- 4H-SiC, fluorine-phosphorus pair (F_i–P_Si), 4H polytype, charge +1, spin 1/2, on the quasi-cubic site of Si, about C1 symmetry, nucleus: Si with 4 C at 1.87 to 1.89 Å, 4.39 Å from the atom with the most spin: PBEsol on HSE06 geometries (remark: this charge is never the stable one) net spin on the atom (in its Voronoi cell) 0.016 electrons
- baddeleyite (ZrO2), strontium-niobium pair (Sr_Zr–Nb_Zr), charge -2, spin 1/2, about C1 symmetry, nucleus: Zr with 7 O at 2.06 to 2.27 Å, 3.41 Å from the atom with the most spin: PBEsol on HSE06 geometries net spin on the atom (in its Voronoi cell) 0.014 electrons
- wurtzite GaN in P63mc, hexagonal, fluorine-scandium pair (F_i–Sc_Ga), charge 0, spin 1/2, about Cs symmetry, nucleus: F with 1 Sc at 1.94 Å and 1 N at 2.17 Å, part of the defect, 2.17 Å from the atom with the most spin: PBEsol on HSE06 geometries (remark: this charge is never the stable one) net spin on the atom (in its Voronoi cell) 0.090 electrons
- zinc-blende InP in F-43m, Si on In's site next to interstitial H, charge +1, spin 1/2, about C3v symmetry, nucleus: Si with 1 H at 1.75 Å and 3 P at 2.27 Å, part of the defect, 3.33 Å from the atom with the most spin: HSE (remark: this charge is never the stable one) net spin on the atom (in its Voronoi cell) 0.248 electrons, net s spin on the atom (in its PAW sphere) 0.043 electrons, net p spin on the atom (in its PAW sphere) 0.135 electrons, net d spin on the atom (in its PAW sphere) 0.001 electrons
- beta-Si3N4, phosphorus-magnesium pair (P_Si–Mg_Si), charge 0, spin 1/2, about C1 symmetry, nucleus: Mg with 4 N at 1.92 to 2.00 Å, part of the defect, 2.0 Å from the atom with the most spin: HSE net spin on the atom (in its Voronoi cell) -0.001 electrons, net s spin on the atom (in its PAW sphere) -0.001 electrons, net p spin on the atom (in its PAW sphere) -0.001 electrons
- tetragonal GeO2, silicon-gallium pair (Si_Ge–Ga_Ge), charge 0, spin 1/2, about Cs symmetry, nucleus: Si with 6 O at 1.74 to 1.84 Å, part of the defect, 1.84 Å from the atom with the most spin: r2SCAN on HSE06 geometries net spin on the atom (in its Voronoi cell) -0.009 electrons
- diamond-cubic Ge in Fd-3m, cubic, nitrogen-gallium pair (N_Ge–Ga_Ge), at the measured lattice, charge -1, spin 1/2, about C3v symmetry, nucleus: Ge with 4 Ge at 2.45 to 2.46 Å, 9.67 Å from the atom with the most spin, mean of 3 alike: HSE (remark: the cell is far too small for this state; sensitive to the k-mesh) net spin on the atom (in its Voronoi cell) 0.004 electrons, net s spin on the atom (in its PAW sphere) 0.002 electrons, net p spin on the atom (in its PAW sphere) 0.001 electrons
- diamond cubic Si, tellurium-selenium pair (Te_Si–Se_Si), charge +1, spin 1/2, about C3v symmetry, nucleus: Se with 3 Si at 2.41 to 2.42 Å, part of the defect, 2.41 Å from the atom with the most spin: DD-PBE0 on HSE06 geometries (remark: probably depends on the cell's size; sensitive to the k-mesh) net spin on the atom (in its Voronoi cell) 0.030 electrons
- monoclinic HfO2, oxygen-zirconium pair (O_i–Zr_Hf), charge +1, spin 1/2, about C1 symmetry, nucleus: Hf with 8 O at 2.06 to 2.58 Å, 2.58 Å from the atom with the most spin: PBEsol on HSE06 geometries (remark: this charge is never the stable one) net spin on the atom (in its Voronoi cell) -0.003 electrons
- ordered Hf0.5Zr0.5O2 in Pc, monoclinic, tantalum-aluminum pair (Ta_Hf–Al_Zr), polar orthorhombic phase, Hf and Zr in alternate (001) planes, charge -1, spin 1/2, about C1 symmetry, nucleus: Hf with 7 O at 2.09 to 2.32 Å, 3.42 Å from the atom with the most spin: PBEsol on HSE06 geometries net spin on the atom (in its Voronoi cell) 0.018 electrons
- α-Al2O3 in R-3c, rhombohedral, hydrogen-yttrium pair (H_i–Y_Al), charge 0, spin 1/2, about C1 symmetry, nucleus: Y with 6 O at 2.06 to 2.29 Å, part of the defect, 2.78 Å from the atom with the most spin: r2SCAN on HSE06 geometries (remark: this charge is never the stable one) net spin on the atom (in its Voronoi cell) -0.002 electrons
- zinc-blende Si0.5Ge0.5, cobalt-for-silicon substitution, an ordered alloy, charge 0, spin 1/2, about C3v symmetry, nucleus: Si with 4 Ge at 2.40 to 2.41 Å, 3.89 Å from the atom with the most spin, mean of 6 alike: PBEsol on HSE06 geometries (remark: another electronic state than HSE06's; may be spin-contaminated) net spin on the atom (in its Voronoi cell) -0.005 electrons
- zinc-blende GaAs, vacancy-gallium pair (Va_As–Ga_As), charge +2, spin 1/2, about Cs symmetry, nucleus: Ga with 4 As at 2.45 to 2.47 Å, 6.15 Å from the atom with the most spin, mean of 2 alike: PBEsol on HSE06 geometries (remark: probably depends on the cell's size) net spin on the atom (in its Voronoi cell) 0.018 electrons
- zinc-blende GaP in F-43m, cubic, hydrogen-silicon pair (H_i–Si_Ga), charge +1, spin 1/2, about C3v symmetry, nucleus: P with 1 Si at 2.24 Å and 3 Ga at 2.38 to 2.41 Å, 4.31 Å from the atom with the most spin, mean of 3 alike: PBEsol on HSE06 geometries (remark: this charge is never the stable one) net spin on the atom (in its Voronoi cell) 0.027 electrons
- rutile SnO2 in P42/mnm, Ca on Sn's site, charge -1, spin 1/2, about Cs symmetry, nucleus: Sn with 6 O at 2.06 to 2.08 Å, 3.58 Å from the atom with the most spin: PBEsol on HSE06 geometries net spin on the atom (in its Voronoi cell) -0.001 electrons
- α-quartz SiO2, sodium-zirconium pair (Na_i–Zr_Si), charge 0, spin 1/2, about C1 symmetry, nucleus: Na with 6 O at 2.14 to 2.47 Å, part of the defect, 3.16 Å from the atom with the most spin: PBEsol on HSE06 geometries (remark: this charge is never the stable one) net spin on the atom (in its Voronoi cell) 0.007 electrons
- MgO in Fm-3m, Os on Mg's site, charge -1, spin 1/2, about D4h symmetry, nucleus: Os with 6 O at 2.19 to 2.43 Å, part of the defect and with the most spin: r2SCAN on HSE06 geometries net spin on the atom (in its Voronoi cell) 0.675 electrons
- ZrSiO4 in I41/amd, tetragonal, lanthanum-fluorine pair (La_Zr–F_O), charge +1, spin 1/2, about C1 symmetry, nucleus: F with 1 Si at 1.65 Å, 1 La at 2.41 Å and 1 Zr at 2.48 Å, part of the defect, 5.44 Å from the atom with the most spin: r2SCAN on HSE06 geometries (remark: the defect's images may have set the spin's place) net spin on the atom (in its Voronoi cell) 0.000 electrons
- rutile TiO2 in P42/mnm, Tc on Ti's site, charge 0, spin 3/2, about D2h symmetry, nucleus: Ti with 6 O at 1.92 to 1.99 Å, 3.57 Å from the atom with the most spin, mean of 4 alike: PBEsol on HSE06 geometries net spin on the atom (in its Voronoi cell) 0.030 electrons
- hexagonal La2O3, nickel-for-lanthanum substitution, charge -2, spin 1/2, about C1 symmetry, nucleus: La with 7 O at 2.37 to 2.74 Å and 1 Ni at 3.00 Å, 3.0 Å from the atom with the most spin: PBEsol on HSE06 geometries net spin on the atom (in its Voronoi cell) -0.008 electrons
- diamond (C), beryllium–vacancy pair (Va_C–Be_C), charge -3, spin 1/2, about Cs symmetry, nucleus: C with 3 C at 1.51 to 1.53 Å and 1 Be at 1.78 Å, 2.96 Å from the atom with the most spin, mean of 2 alike: r2SCAN on HSE06 geometries net spin on the atom (in its Voronoi cell) 0.066 electrons